At the r2SCAN molecular dynamics level, the recoil ejection of HfF from the surface of rearranged form of amorphous HfO2 with F, then modified (O replaced by 2 F: 0.8 per nm²) (kick along the outward normal to the group HfF as a whole, which has 2 Hf-O and 5 Hf-F bonds to the surface and whose Hf lies 1.77 Å below the highest atom, 1.19 nm² cell at 0 K) (remark: not checked against measurements; a learned potential made the glass) shows an estimated asymptotic outward kinetic energy of HfF$_{5}$ for an initial recoil energy of 17.59 eV of 1.80 eV and an estimated asymptotic outward kinetic energy of HfF$_{4}$ for an initial recoil energy of 29.31 eV of 15.77 eV.